First-principles data

FeAs2O6 [Pmna] by PBE+U -> lattice constant a 13.36 Å, lattice constant b 4.999 Å, lattice constant c 4.749 Å
tetragonal yttrium tantalate [P-4m2, #115] by r2SCAN meta-GGA -> lattice constant a 3.568 Å, lattice constant c 5.384 Å, density 8.085 g/cm³, mean distance to the nearest neighbour 2.099 Å, shortest distance from Ta to another atom 2.022 Å; vs measured: YTaO4 (phase not stated): density 7.5 g/cm³ (Nb-activated phosphor)
R-phase bismuth ferrite, -0.5% uniaxial strain along [11-20] by DFT (PBE) (remark: not the ground state) -> lattice constant a 5.574 Å, lattice constant c 13.89 Å, density 8.373 g/cm³, mean distance to the nearest neighbour 2.057 Å, shortest distance from Bi to its first shell of neighbours 2.355 Å, longest distance from Bi to its first shell of neighbours 2.479 Å; vs measured: unstrained BiFeO3 (rhombohedral R3c): density 8.33 g/cm³ (powder, X-ray density, XRD Rietveld); unstrained BiFeO3 (rhombohedral, R3c): a = 5.563, c = 13.829 Å (ceramic, X-ray diffraction)
wurtzite magnesium telluride [P63mc, #186] by DFT (PBEsol) -> lattice constant a 4.562 Å, lattice constant c 7.414 Å, density 3.775 g/cm³, mean distance to the nearest neighbour 2.788 Å, shortest distance from Mg to another atom 2.788 Å; vs measured: a = 4.54, c = 7.39 Å (wurtzite, 298 K), density 3.85 g/cm³ (wurtzite)
orthorhombic Si2TiV [Pmmm, #47] by r2SCAN meta-GGA -> lattice constant a 3.443 Å, lattice constant b 3.758 Å, lattice constant c 4.192 Å, density 4.745 g/cm³, mean distance to the nearest neighbour 2.548 Å, shortest distance from V to its first shell of neighbours 2.548 Å
monoclinic GaGeSb3SnTe8 [Pm, #6], -1.2% uniaxial strain along [010] by PBE+D3(BJ) -> lattice constant a 7.277 Å, lattice constant b 4.111 Å, lattice constant c 13.68 Å, density 6.780 g/cm³, mean distance to the nearest neighbour 2.916 Å, shortest distance from Sn to its first shell of neighbours 3.007 Å
orthorhombic Cr3Mo [Cmmm, #65] by DFT (PBEsol) -> lattice constant a 2.919 Å, lattice constant b 4.154 Å, lattice constant c 8.116 Å, density 8.504 g/cm³, mean distance to the nearest neighbour 2.435 Å, shortest distance from Cr to its first shell of neighbours 2.401 Å
rhombohedral AlInO3 [R32, #155], -1.5% biaxial strain in the (0001) plane by DFT (PBEsol) -> lattice constant a 5.115 Å, lattice constant c 13.80 Å, density 6.048 g/cm³, mean distance to the nearest neighbour 1.964 Å, shortest distance from O to its first shell of neighbours 1.913 Å, longest distance from O to its first shell of neighbours 2.061 Å
orthorhombic BiPb11 [Pmm2, #25], -1.6% uniaxial strain along [001] by DFT (PBEsol) (remark: doubtful: the k-mesh, or the interpolation on it, may be too coarse) -> lattice constant a 3.503 Å, lattice constant b 17.13 Å, lattice constant c 5.916 Å, mean distance to the nearest neighbour 3.433 Å, shortest distance from Bi to its first shell of neighbours 3.433 Å, longest distance from Bi to its first shell of neighbours 3.587 Å
Co2NiSi6 [Immm] by DFT (PBEsol) -> lattice constant a 3.760 Å, lattice constant b 5.334 Å, lattice constant c 11.29 Å, density 5.061 g/cm³, mean distance to the nearest neighbour 2.297 Å
rhombohedral Pb4S3Se [R-3m, #166], -1.5% biaxial strain in the (0001) plane by DFT (PBEsol) -> lattice constant a 4.145 Å, lattice constant c 41.89 Å, density 8.022 g/cm³, mean distance to the nearest neighbour 2.952 Å, shortest distance from Se to its first shell of neighbours 3.022 Å, longest distance from Se to its first shell of neighbours 3.022 Å
rhombohedral Ca2O8SrV2 [R-3m, #166] by PBE+U -> lattice constant a 5.643 Å, lattice constant c 19.32 Å
orthorhombic CdHg2Te4Zn [Pmm2, #25], +1.2% uniaxial strain along [001] by r2SCAN meta-GGA -> lattice constant a 4.536 Å, lattice constant b 9.098 Å, lattice constant c 6.525 Å, density 6.717 g/cm³, mean distance to the nearest neighbour 2.749 Å, shortest distance from Hg to its first shell of neighbours 2.840 Å
trigonal Cd3SeTe2 [P3m1, #156] by DFT-LDA -> lattice constant a 4.452 Å, lattice constant c 10.88 Å, density 5.969 g/cm³, mean distance to the nearest neighbour 2.694 Å, shortest distance from Te to its first shell of neighbours 2.756 Å, longest distance from Te to its first shell of neighbours 2.782 Å
K3Cl2Br [P-3m1], +1% biaxial strain in the (0001) plane by DFT (PBE) -> lattice constant a 5.502 Å, lattice constant c 6.786 Å, density 2.502 g/cm³, mean distance to the nearest neighbour 3.310 Å, shortest distance from Br to its first shell of neighbours 3.393 Å, longest distance from Br to its first shell of neighbours 3.400 Å
RuPtNi2Ge4 [Pm], +1.5% biaxial strain in the (010) plane by DFT-LDA -> lattice constant a 5.676 Å, lattice constant b 3.183 Å, lattice constant c 6.210 Å, density 10.42 g/cm³, mean distance to the nearest neighbour 2.379 Å, shortest distance from Pt to its first shell of neighbours 2.441 Å
rhombohedral CoRh [R-3m, #166], at 4.5 GPa by DFT (PBEsol) -> lattice constant a 2.592 Å, lattice constant c 12.43 Å, density 11.15 g/cm³, mean distance to the nearest neighbour 2.555 Å, shortest distance from Rh to its first shell of neighbours 2.555 Å, longest distance from Rh to its first shell of neighbours 2.592 Å
orthorhombic Co2NiRuSi8 [Pmmm, #47], +1.5% biaxial strain in the (001) plane by r2SCAN meta-GGA -> lattice constant a 3.809 Å, lattice constant b 5.648 Å, lattice constant c 7.442 Å, density 5.209 g/cm³, mean distance to the nearest neighbour 2.322 Å, shortest distance from Ru to its first shell of neighbours 2.428 Å
hexagonal CdFe4Tb [P63/mmc, #194] by DFT (PBE) -> lattice constant a 5.087 Å, lattice constant c 16.53 Å
trigonal Mo2S7SeTa2 [P3m1, #156], +1.5% biaxial strain in the (0001) plane by PBE+D3(BJ) -> lattice constant a 3.292 Å, lattice constant c 24.09 Å, density 6.296 g/cm³, mean distance to the nearest neighbour 2.455 Å, shortest distance from Se to its first shell of neighbours 2.539 Å, longest distance from Se to its first shell of neighbours 2.539 Å
monoclinic Nb2PdS3Se3 [Cm, #8] by PBE+D3(BJ) -> lattice constant a 11.99 Å, lattice constant b 3.279 Å, lattice constant c 10.07 Å, density 5.819 g/cm³, mean distance to the nearest neighbour 2.459 Å, β of the conventional cell 115.6 °
rhombohedral Cd3CoNiO6 [R-3c, #167] by PBE+U -> lattice constant a 9.675 Å, lattice constant c 10.24 Å
monoclinic AlGa2InO6 [Cm, #8] by DFT (PBE) -> lattice constant a 12.52 Å, lattice constant b 3.130 Å, lattice constant c 6.067 Å, density 5.421 g/cm³, mean distance to the nearest neighbour 1.898 Å, β of the conventional cell 103.6 °
monoclinic O4RuTi [P21/c, #14] by DFT (PBEsol) -> lattice constant a 4.846 Å, lattice constant b 4.827 Å, lattice constant c 4.872 Å, density 6.207 g/cm³, mean distance to the nearest neighbour 1.965 Å, β of the conventional cell 91.33 °
wurtzite GaN [P63mc], +2% biaxial strain in the (0001) plane by DFT (PBEsol) -> lattice constant a 3.245 Å, lattice constant c 5.135 Å, density 5.938 g/cm³, mean distance to the nearest neighbour 1.958 Å, shortest distance from Ga to its first shell of neighbours 1.958 Å, longest distance from Ga to its first shell of neighbours 1.970 Å; vs measured: unstrained GaN (2H, P63mc): a = 3.19, c = 5.18 Å; unstrained GaN (wurtzite, P63mc): density 6.15 g/cm³ (300 K)
tetragonal lithium aluminate [P41212, #92] by DFT (PBEsol) -> lattice constant a 5.173 Å, lattice constant c 6.265 Å, density 2.611 g/cm³, mean distance to the nearest neighbour 1.807 Å; vs measured: a = 5.169, c = 6.268 Å (γ, tetragonal), density 2.55 g/cm³ (γ)
Ga4N2PAs [I-42m], +1% biaxial strain in the (110) plane by r2SCAN meta-GGA -> lattice constant a 5.061 Å, lattice constant c 10.13 Å, density 5.285 g/cm³, mean distance to the nearest neighbour 2.131 Å, shortest distance from N to its first shell of neighbours 2.058 Å, longest distance from N to its first shell of neighbours 2.076 Å
monoclinic O8Si3Sn [P2/m, #10], P2/m order by r2SCAN meta-GGA -> lattice constant a 4.301 Å, lattice constant b 2.809 Å, lattice constant c 8.747 Å, density 5.201 g/cm³, mean distance to the nearest neighbour 1.806 Å
tetragonal Al2CoCu [P4mm, #99] by DFT (PBEsol) -> lattice constant a 3.111 Å, lattice constant c 5.209 Å, density 5.812 g/cm³, mean distance to the nearest neighbour 2.444 Å
hexagonal CdSiZn [P-6m2, #187], at 12 GPa by DFT (PBE) -> lattice constant a 4.104 Å, lattice constant c 10.28 Å, density 6.841 g/cm³, mean distance to the nearest neighbour 2.533 Å, shortest distance from Si to its first shell of neighbours 2.370 Å, change in volume -14.28 %
trigonal In3NP2 [P3m1, #156] by DFT (PBEsol) -> lattice constant a 3.942 Å, lattice constant c 9.764 Å, density 5.312 g/cm³, mean distance to the nearest neighbour 2.353 Å
orthorhombic N8Nb7Ta [Fmm2, #42] by DFT (PBEsol) -> lattice constant a 5.866 Å, lattice constant b 11.43 Å, lattice constant c 10.16 Å, density 9.198 g/cm³, mean distance to the nearest neighbour 2.210 Å